Calculated properties

According to r2SCAN, ZnBeS2 (I-42d) has a magnetization M of 0.00 μB/atom.
According to r2SCAN, KB5C (I4/mmm) has a magnetization M of 0.00 μB/atom.
According to r2SCAN+rVV10, Th(SeO3)2 (C2/c) has a magnetization M of 0.00 μB/atom.
According to r2SCAN, Rh2BeAl intermetallic (Cmmm) has a magnetization M of 0.00 μB/atom.